We ran r2SCAN on r2SCAN+rVV10 geometries on a C atom (in C12H33N4Zr; bonded to 3 H and C; C-C 1.53 Å; one of 3 alike) of reacted Zr(NEtMe)4 (turned into C12H33N4Zr (with H from the slab, on O)) on β-Si3N4(0001) with 6.0 OH and 6.0 NH per nm² (coverage 0.67 per nm²) (remark: the surface is metastable, as it has a lower form; other products may be lower) and found that its Bader charge of C (ground state) is 0.07 e, its Bader charge of C (with the core hole, counting its charge) is -1.06 e, its adsorbate's gain of Bader electrons with the core hole (which overstates the charge transfer) is 0.08 and its range of the initial-state C 1s shifts over the like atoms (highest less lowest) is 0.08 eV.
When a short-circuited Mo(110)/Hf0.5Zr0.5O2(001)/Mo(110) capacitor with a polar Pca2_1 film (8 cation planes thick, ordered alloy, bcc Mo strained to fit the film, abrupt single-domain model, polarization counted from cubic fluorite, polarized from bottom to top, with one added O atom in the bottom electrode, one per 79 Å², neutral cell) is calculated with PBEsol on r2SCAN+rVV10 geometries (remark: not checked against measurements), the formation energy of the added O (relative to O2 at 0 K, uncorrected) is -1.87 eV.